First-principles data

Formula; Symmetry; System; Method; Pt–Ga nearest-neighbour bond length for charge 0 [Å]
ordered Ga0.875Al0.125As; F-43m, no. 216; Pt interstitial, atomically ordered alloy; HSE06; 2.42